rubidium tetrachloroplatinate (P4/mmm); DFT-r2SCAN (remark: without LO-TO splitting); highest-frequency Γ mode without LO–TO splitting: 324 1/cm
magnesium hafnium zirconium oxide (Mg4HfZrO8) (C2/m); MACE-MPA-0 (machine-learned potential); mean atomic volume: 12.1 Å3/atom
hafnium zirconium titanium nitride (HfZrTiN3) (P3m1), +1.6% biaxial strain in the (0001) plane; MACE-MPA-0 (machine-learned potential); mean atomic volume: 11.4 Å3/atom
intermetallic NbMoCu3Al3 (Pm), +1.5% shear strain between [100] and [010]; SCAN; N(E) within ~0.4 eV of E_F: 0.511 states/eV per atom
LaYO3 (P21/m); MACE-MPA-0 (machine-learned potential); mean atomic volume: 15.2 Å3/atom
CsCl-type ZrCu, -3% biaxial strain in the (111) plane; DFT-PBE (remark: doubtful); N(E) within ~0.2 eV of E_F: 1.242 states/eV per atom
indium scandium nitride (InSc3N4) (P-6m2), +0.75% shear strain between [11-20] and [0001]; r2SCAN+D3(BJ); hole eff. mass (directional harmonic avg.): 0.340 m_0; strain energy per atom: 0.291 meV per atom; shear stress τ: 0.909 GPa
scrutinyite-type tin dioxide; DFT-PBE (remark: doubtful); hole eff. mass (directional harmonic avg.): 0.692 m_0